With HSE06, we obtain for the (10-10) facet of Al5GaN6 (P31m, No. 157) (14.1 Å thick film) an electron affinity (EA) of 2.41 eV. With PBEsol, we obtain for the (100) facet of HfGeO4 (Cmmm, No. 65) (6.5 Å thick film) an electron affinity (EA) of 6.29 eV. With HSE06, we obtain for the (11-20) facet of PbSnSTe (R3m, No. 160) (8.6 Å thick film) an electron affinity (EA) of 3.47 eV. Calculations on a sheet of CdTeMoO6 (P-42_1m, No. 113) (2-layer) with rVV10 yield an electron affinity (EA) of 4.99 eV. With PBEsol, we obtain for the (010) facet of TaVO5 (P2_1/m, No. 11) (9.3 Å thick film) an electron affinity (EA) of 5.22 eV. With r2SCAN+D3(BJ), we obtain for a sheet of InS (P63/mmc) (4 layers) an electron affinity (EA) of 4.67 eV. Calculations on the (001) facet of ZrS2 (P2_1/c, No. 14) (9.3 Å thick film) with PBEsol yield an electron affinity (EA) of 4.35 eV. With PBE+D3(BJ), we obtain for a sheet of hexagonal GaS (3-layer) an electron affinity (EA) of 3.97 eV.